Calculated properties

When one impact of a neutral 50 eV Ar atom on Cl-passivated 2×1 Ge(100) surface with each dimer atom capped by a single Cl (incidence 0° from the normal, target 0.1 Å from the centre of the widest open gap between the top atoms, straight path 0.09 Å from Ge located 2.6 Å below the top and 1.91 Å from Ge located 4.0 Å below the top, T_slab = 0 K) is calculated with r2SCAN molecular dynamics (remark: one trajectory, not a mean), the minimum projectile–Cl distance along the trajectory is 2.76 angstrom, the minimum projectile–Ge distance along the trajectory is 1.34 angstrom, the peak recoil kinetic energy of any single Ge atom in the slab is 35.53 eV and the peak recoil kinetic energy of any single Cl atom in the slab is 0.23 eV.